Simulation summary

compound	space group	case	method	remark	result
CaPdIn	Pnma	r2SCAN structure, axes b < a < c	HSE06 + Boltzmann transport with a constant mean free path	not checked against measurements	transverse ordinary magnetoresistance Δρ/ρ0 (three-axis mean, B × mean free path = 100 T·nm) 3.3 %; transverse ordinary magnetoresistance Δρ/ρ0 (three-axis mean, B × mean free path = 1000 T·nm) 65 %; orbital magnetoresistance with field parallel to current (average of three axes, B times mean free path = 100 T nm) 1.6 %; orbital magnetoresistance with field parallel to current (average of three axes, B times mean free path = 1000 T nm) 24 %
an isolated pair of neutral Cl and Se atoms	-	lowest electronic state found, classical scattering by the repulsive part of the potential, by centre-of-mass energy	scalar-relativistic Hartree-Fock	not checked against measurements	σm at 100 eV 3.85 Å²; σm at 300 eV 2.24 Å²; σm at 1000 eV 1.09 Å²; σm at 3000 eV 0.521 Å²
4H-SiC	-	Mg on the C site, 4H structure, magnesium shifted off the quasicubic carbon site to an interstitial-like position next to the vacancy, charge state +4	HSE	from a small supercell, whose images affect the defect strongly; rough, as an atom is too loosely held to be harmonic	on-site IFC of Mg (softest axis) 2.4 eV/Å²; intermediate principal value of the onsite force-constant tensor Φii of the magnesium atom 7.0 eV/Å²; Mg self-force constant along the stiffest principal axis 17.8 eV/Å²
A15 Nb3Al	Pm-3n	-	r2SCAN + spin-orbit coupling	not checked against measurements; the phonons aren't converged; the lattice has imaginary phonons at 295 K in one or more functionals	ρ₀λ product (constant mean free path approximation) 8.06 ×10⁻¹⁶ Ω m²
bare Pt(111)	-	tetrakis(dimethylamido)hafnium adsorbed on a full inhibitor layer of ethanol (bound by EtOH → C2H5O* + ½ H2; 4.2 per nm²), less one molecule per cell,, 1.67 nm² cell, gas at 10 Pa	transition-state theory on r2SCAN+rVV10	not checked against measurements; with estimated vibrations	log₁₀ of the equilibrium fractional surface coverage of the undissociated molecule at 250 °C, reactions excluded -3.7
amorphous In-Ga-O with In:Ga = 2:1	-	In atom (bonded to 6 O; 2.69 Å from the defect) at interstitial H (charge +1; as a hydroxyl; nearest metals Ga at 2.5 Å, Ga at 2.6 Å, In at 2.7 Å, In at 2.8 Å and In at 2.9 Å)	r²SCAN	such values missed their lab check, which had only other elements; a learned potential made the glass	¹¹⁵In quadrupole coupling C_Q (eQV_zz/h) 271 MHz; EFG asymmetry parameter η 0.47
clean (-111) surface of monoclinic HfO2	-	one impact of a neutral 15 eV Ar atom, incident along the normal, aimed at a point 0.1 Å from the middle of the widest gap between the top atoms, on a line that passes 0.30 Å from O 2.0 Å below the top and 1.78 Å from Hf 1.5 Å below the top, slab at 0 K, depths below the host's highest atom, negative above it	r2SCAN molecular dynamics	one trajectory, not a mean	substrate kinetic energy Ek at 156.6 fs 3.57 eV
HCl adsorbed on Si-terminated CoSi2(111) precovered with 2.0 Co(Cp) per nm²	-	A = 1.49 nm²	r2SCAN+rVV10//rev-vdW-DF2	the same calculation in rev-vdW-DF2 missed its lab check on clean surfaces; the clean surface's cell may differ in width	E_ads − E_ads(clean surface), positive if weaker -0.43 eV
amorphous Al2O3 surface with an F coverage of 7.2 nm⁻²	-	reaction Al(OCH3)2* + F* + Si(CH3)3(OCH3)(g) → Al(OCH3)3* + SiF(CH3)3(g) at a top Al atom (originally bonded to 2 O and 2 F), cell area 1.11 nm²	rev-vdW-DF2//r2SCAN+rVV10	not checked against measurements; a state may be metastable; one patch of a glass that a learned potential made; the surface is metastable, as it has a lower form	reaction energy of ligand uptake 0.33 eV
Ru(0001) (clean surface)	-	reaction C2F3O2* → C2F3O* + O* at a full inhibitor layer of CF3COOH (bound by CF3COOH → C2O2F3* + ½ H2; 6.3 per nm²), supercell area of 1.57 nm²	transition-state theory on rev-vdW-DF2//r2SCAN+rVV10	r2SCAN+rVV10 missed its lab check on layers' densities and losses	Arrhenius activation energy of the forward reaction at 250 °C 1.22 eV; log10 k_fwd (k_fwd in s⁻¹) at 250 °C 1.4; log10(r_fwd / s⁻¹) per site at 250 °C, reverse reaction neglected 1.4
Σ83 (992)[1-10] symmetric tilt grain boundary in bcc W	-	-	RPBE	the same calculation in r2SCAN missed its lab check	grain-boundary energy, γGB 2.198 J m⁻²
bare C54-TiSi2(001) versus amorphous HfO2 with 6.7 OH per nm²	-	initial uptake of MoO2Cl2 after the inhibitor (dimethylamino)trimethylsilane (100 Pa; a full layer wherever it stays), precursor at 10 Pa	transition-state theory on rev-vdW-DF2//r2SCAN+rVV10 (no better than guessing on published processes)	this method missed its lab check on sticking probabilities; first steps on ideal surfaces, not a film's selectivity; one patch of a glass that a learned potential made; the slab has a lower form; this approach missed its lab check on selectivity	decimal log of the ratio of uptake rates on TiSi2(001) and on HfO2 at 250 °C 5.0
HfZrO4	Pc	Co on the Hf site, M_tot = 3 μ_B at q = -2, M_tot = 2 μ_B at q = -3	r²SCAN	a real capture probably passes through an excited state; the host also self-traps holes; from an extrapolated curve; such barriers missed their lab check, and real ones can be far lower	Eb (Marcus), hole capture, q = -3 2.32 eV
InGaZnO4 (amorphous, low density, 5.53 g/cm³)	-	Zn atom (neighbours O at 1.88, 1.91 and 2.00 Å; nearest metal Zn at 3.10 Å; 2.26 Å from the defect) at an O vacancy (charge +2; the missing O was bonded to 1 Ga and 2 Zn; nearest metals Zn at 2.3 Å, Ga at 2.3 Å, Ga at 3.0 Å, Zn at 3.2 Å and Ga at 3.8 Å)	r²SCAN	such values missed their lab check; a learned potential made the glass; includes a lasting rearrangement of the glass	QCC C_Q for Zn-67 44.4 MHz; EFG asymmetry parameter η 0.78
gaseous Zn(Me-amd)⁺	-	singlet, cation of: (N,N'-dimethylacetamidinato)zinc	ωB97X-D3(BJ)	-	distance from central Zn to ligand N 1.935 Å; nitrogen–zinc–nitrogen angle 71 °
aqueous oxidation of the Si-H bond of Si-H on the dimer of a nine-atom cage cut from Si(100) and capped with H (a cluster model of silicon) by H2O2	-	with 3 extra explicit solvent waters and 1 molar etchant, an alternative (concerted oxidation) to the lowest-lying pathway found	ωB97M-V/SMD//B3LYP-D4	this method missed its lab check; probably too high, as this functional overestimates saddles with a long O-O bond	effective activation Gibbs energy at 25 °C (maximum rise above the lowest preceding minimum, reactants included) 175.4 kJ mol⁻¹
Si(OH)F2-H oxidation at the Si-H bond (oxidant: AcOOH, solvent: water)	-	3 extra explicit H2O, [etchant] = 1 M, multistep oxidation pathway	ωB97M-V/C-PCM//B3LYP-D4	this method missed its lab check; in ωB97M-V/SMD it lies below a neighboring minimum, so is no barrier from that side	ΔG(separated reactants → TS2) at 25 °C (H transfer) 44.2 kJ mol⁻¹
the gas-phase ion-pair formation e⁻ + HfCp2Br2 → HfCp2Br⁺ + Br⁻ + e⁻	-	-	ωB97M-V//ωB97X-D3(BJ)	not checked against measurements	thermochemical threshold at 0 K 6.57 eV
CO2(ads) → CO(ads) + O(ads) on Mo(110) at an O precoverage of 10.7 nm⁻²	-	A = 1.12 nm²	optB88-vdW//rev-vdW-DF2	not checked against measurements; the layer has a lower arrangement that the search missed	ΔE_rxn (species adsorbed separately) -1.89 eV
ZrO2 doped with 6.25% Mo (cation-site basis) in the polar orthorhombic Pca2_1 phase, with 3.12% cation vacancies (cation-site basis) as charge compensation	-	0 GPa, Zr29Mo2O64 quasirandom supercell, single configuration	r2SCAN+rVV10	not checked against measurements	lattice parameter a 5.281 Å; unit-cell parameter b 5.038 Å; lattice parameter c 5.069 Å
gas-phase reaction MoO2F2 + NH3 → MoO2F(NH2) + HF	-	-	ωB97M(2)//PBE0-D3(BJ)	not checked against measurements	reaction enthalpy change, ΔH_rxn (298 K) 42.9 kJ mol⁻¹
gaseous PdO	-	name: palladium monoxide	B2GP-PLYP-D3(BJ)//ωB97X-D3(BJ)	not checked against measurements; spin-contaminated	EA (vertical) 1.31 eV; adiabatic electron affinity (AEA) 1.33 eV; VDE of the anion 1.33 eV
free-standing (111) slab of monoclinic (P21/c) ZrO2 with 5 cation layers	-	biaxially strained by +3%, no adsorbates	one-shot HSE06 on r2SCAN+rVV10 orbitals and geometries	not checked against measurements	specific surface energy (mean of both faces, relative to the equally strained crystal) 1.33 J m⁻²; ΔE vs. unstrained bulk m-phase (P21/c) 491.3 meV per cation; ΔE_bulk of the parent crystal at the same strain vs. the strain-free m-phase (P21/c) 54.6 meV per cation
alpha-quartz SiO2	-	Al on the Si site, charge -1, atom: O with 1 Si at 1.58 Å and 1 Al at 1.73 Å, 1.7 Å from the defect	PBEsol ΔSCF on r2SCAN geometries	such values missed their lab check; r2SCAN's shift here is over 100% off that measured for like bonds	O 1s core-electron binding energy shift (ΔCEBE) relative to the pristine lattice -2.27 eV
acetic acid adsorbed on a free monolayer of MoS2, with one top S in 16 missing	-	coverage 0.72 per nm², intact	r2SCAN+rVV10	-	surface preparation energy (distortion to the adsorption geometry) 0.00 eV; distortion energy of the adsorbate, E_dist,ads 0.01 eV; interaction energy of the deformed adsorbate and surface -0.42 eV; nonlocal correlation contribution to the adsorption energy (dispersion) -0.24 eV
a-InGaZnO (In:Ga:Zn = 4:2:3)	-	In atom (neighbours O at 2.11, 2.12, 2.19, 2.21, 2.25 and 2.44 Å; nearest metal Ga at 3.10 Å; 4.38 Å from the defect) at an O vacancy (charge +1; the missing O was bonded to 1 In, 1 Ga and 1 Zn; nearest metals Ga at 1.7 Å, In at 2.3 Å, Zn at 2.4 Å, In at 2.9 Å and Zn at 3.2 Å)	HSE06 on r2SCAN geometries	not checked against measurements; a learned potential made the glass; it may ionize in a larger cell; this method's Ga and In couplings were 30 to 70% too small in two measured radicals; the isotropic part lacks core polarization; this form is never the stable one in HSE06	¹¹⁵In hyperfine tensor average (Axx + Ayy + Azz)/3 54.2 MHz; ¹¹⁵In A-tensor principal value (smallest by absolute value) 53.3 MHz; A_mid(¹¹⁵In) (hyperfine principal value of intermediate magnitude) 53.4 MHz; strongest principal hyperfine coupling to the indium-115 nucleus 56.0 MHz
polar orthorhombic (Pca21) Hf0.5Zr0.5O2 with Sc on 6.25% of the cation sites and compensating vacancies on 1.56% of the O sites	-	(001) film at +1% biaxial strain, one quasi-random Hf15Zr15Sc2O63 cell, single domain, axis 1 the long one and 3 along the polarization as counted from fluorite	r²SCAN	not checked against measurements	elastic constant C44 82 GPa; elastic constant C55 73 GPa; elastic constant C66 107 GPa
a-InGaZnO (In:Ga:Zn = 2:1:3)	-	O atom (bonded to 3 In and 1 Zn; 2.87 Å from the defect) at an O vacancy holding two H (charge +2; as one H on metal and a hydroxyl; the missing O was bonded to 1 In and 2 Zn; nearest metals Zn at 1.9 Å, In at 2.2 Å, Zn at 2.4 Å, In at 3.1 Å and Zn at 3.6 Å)	LAK on r2SCAN geometries	such values missed their lab check; a learned potential made the glass	C_Q (e²qQ/h) of ¹⁷O 3.62 MHz
an isolated pair of neutral Ar and Mo atoms	-	lowest electronic state found, relative to the separate atoms	scalar-relativistic PBE0	not checked against measurements	interaction energy at a separation of 3.25 Å 0.081 eV; interaction energy at a separation of 3.5 Å 0.040 eV
Si	-	substitutional Li dopant, net charge: -1, number of unpaired electrons: 2	r2SCAN + T-matrix	not checked against measurements; leaves out scattering by the defect's spin or reorientation; rough, as its electronic state depends on the k-points; rough, as an atom is too loosely held to be harmonic	frequency of resonant phonon scattering 1.2 THz
O vacancy in a sandwich of monoclinic HfO2(010) between W(110) electrodes	-	1.3 Å from the outermost electrode layer at interface 2, site with 1 Hf + 3 W nearest neighbours, areal density 9.4×10¹³ cm⁻²	HSE	one site in one model	number of electrons transferred from the defect to the electrode (Bader) 0.98
wurtzite GaN	P63mc	Ca on Ga's site next to Li on Ga's site, charge -2, Cs symmetry, local vibrational mode: the 2nd highest of 5 found about its light atoms, mainly a stretch of N-Li, in a phonon gap	r²SCAN	the defect has a further local mode, which wasn't calculated; further local modes may be missing	fractional contribution to the kinetic energy of the mode from one nitrogen atom located 2.04 Å from the defect lithium 0.44; fraction of the mode's kinetic energy localized on the defect's Li atom 0.39; fraction of the mode's kinetic energy on a nearby Ca atom 0.04; angle between the c axis and the displacement of the defect Li atom 9 °